Simulation summary

We ran r²SCAN on MgCd2Ga (space group #63) and found that its density of states within about 0.4 eV of the Fermi level is 0.298 states/eV per atom.